First-principles data

When a Mg-for-Hf substitution next to a W-for-Hf substitution (MgHf–WHf) in monoclinic hafnium oxide (charge +1, spin 1/2, about C1 symmetry, nucleus: Hf with 7 O at 2.03 to 2.21 Å, 2.17 Å from the atom with the most spin) is calculated with r2SCAN on HSE06 geometries (remark: this charge is never the stable one; the isotropic part lacks core polarization), the Hf-177 isotropic HFCC is -18.9 MHz and the dipolar ¹⁷⁷Hf hyperfine coupling constant T (A∥ = a_iso + 2T) is -0.81 MHz.